Computed values

| crystal | case | theory | remark | result |
|---|---|---|---|---|
| a free-standing (111) film of 4 cation layers cut from polar orthorhombic (Pca21) HfO2 | polar axis c, with 4 H2O taken up on each face and 1 × (H⁺ taken off on the positive face and H⁺ added on the negative face) per 45 Å² cell | r²SCAN+rVV10 | not checked against measurements | mean cation–O bond length for 3-coordinate O on the negatively polarized surface 2.12 angstrom; mean atoms-in-molecules (AIM) charge per O atom bonded to 3 cations at the negative (P−) polar face -1.32 e; mean cation–O bond length for 4-coordinate O on the negatively polarized surface 2.16 angstrom; mean atoms-in-molecules (AIM) charge per O atom bonded to 4 cations at the negative (P−) polar face -1.33 e; mean metal–OH distance for OH bonded to 1 metal atom at the negative polar face 2.17 angstrom; mean Bader charge on OH bonded to 1 cation at the negative polar face -0.69 e |
| a free-standing (011) film of 6 cation layers cut from polar orthorhombic (Pca21) Hf0.5Zr0.5O2 | polar axis c, Hf and Zr in alternate planes, with 3 H2O taken up on each face and 1 × (H⁺ taken off on the positive face and H⁺ added on the negative face) per 37 Å² cell | r²SCAN+rVV10 | not checked against measurements | mean bond length of oxygen with 3 cation neighbours on the positively polarised face 2.11 angstrom; average Bader charge of 3-fold coordinated O on the positive polar surface -1.31 e; d_avg(OH–cation) for 1-coordinate OH at the positive polar surface 2.06 angstrom; Bader charge averaged over OH species bonded to 1 cation at the surface with positive bound charge -0.68 e; average cation–OH bond length for 2-fold coordinated OH on the positive polar surface 2.15 angstrom; average Bader charge of OH coordinated to 2 cations on the positively polarized surface -0.69 e |